Calculated properties

transition-state theory on HSE06-D3(BJ)//r2SCAN+rVV10 run on OH-covered a-SiO2 with 4.1 OH sites per nm², reaction (O)2Si(OEt)2* + H2O → (O)2Si(OH)(OEt)* + EtOH (co-reactant's ligand exchange; following O-H* + Si(OEt)4 → O-Si(OEt)3* + EtOH and then O-H* + O-Si(OEt)3* → (O)2Si(OEt)2* + EtOH; the grafted Si is bonded to two O of the surface), cell area 1.45 nm² (remark: r2SCAN+rVV10 missed its lab check on barriers; one patch of a glass that a learned potential made) finished: base-10 log of the elementary-step rate constant, in s⁻¹, from the adsorbed initial state at 300 °C = 0.1, base-10 log of the elementary-step rate constant, in s⁻¹, from the adsorbed initial state at 400 °C = 1.5